Q: What does rev-vdW-DF2 give for the transition state for N penetration into the Al-terminated Al₃Ti(110) surface (1.4 N atoms/nm², between its most stable site up to 2.15 Å deep and that 2.15 to 5 Å deep)?
A: The z(N) − z(top atoms of clean surface) is -4.06 Å, the minimum N–Ti interatomic distance is 1.86 Å, the minimum N–Al interatomic distance is 1.87 Å and the q_Bader(N) is -2.15 e.

Q: What does rev-vdW-DF2 give for subsurface interstitial N under the Mo(100) surface (1.3 N atoms/nm², most stable site up to 2.15 Å deep) (remark: run without spin, though it may be magnetic)?
A: The z(N) − z(top atoms of clean surface) is -2.78 Å, the minimum N–Mo interatomic distance is 1.99 Å and the q_Bader(N) is -1.43 e.

Task: estimate the rev-vdW-DF2 result for the first-order saddle point for N diffusion into the ferromagnetic Ni(111) surface (the most weakly bound atom of an adsorbed layer of 4.2 N atoms/nm² (2 per cell), with the others left on the surface, between its most stable site on the surface and that up to 2.15 Å deep) (remark: the saddle leads to a state with another adatom moved).
Answer: z(N) − z(top atoms of clean surface) -0.33 Å, minimum N–Ni interatomic distance 1.77 Å, r(N···N) to the closest other N in the layer 3.39 Å, q_Bader(N) -0.94 e and change in the slab's magnetic moment -3.6 Bohr magnetons

Q: What does rev-vdW-DF2 give for subsurface interstitial N under the Si/Ti-terminated TiSi(210) surface (axes b < c < a, the most weakly bound atom of an adsorbed layer of 10.3 N atoms/nm² (10 per cell), with the others left on the surface, most stable site up to 2.15 Å deep) (remark: the layer reconstructs the surface, and other reconstructions may be lower)?
A: The z(N) − z(top atoms of clean surface) is -1.00 Å, the minimum N–Si interatomic distance is 1.80 Å, the minimum N–Ti interatomic distance is 2.11 Å, the r(N···N) to the closest other N in the layer is 2.59 Å and the q_Bader(N) is -1.99 e.

Q: What does rev-vdW-DF2 give for the transition state for N penetration into the Si-terminated ZrSi₂(021) surface (axes c < a < b, the most weakly bound atom of an adsorbed layer of 4.9 N atoms/nm² (3 per cell), with the others left on the surface, between its most stable site on the surface and that up to 2.58 Å deep) (remark: the highest saddle may be that of a move along the surface)?
A: The z(N) − z(top atoms of clean surface) is -0.32 Å, the minimum N–Si interatomic distance is 1.74 Å, the minimum N–Zr interatomic distance is 2.09 Å, the r(N···N) to the closest other N in the layer is 3.48 Å and the q_Bader(N) is -1.97 e.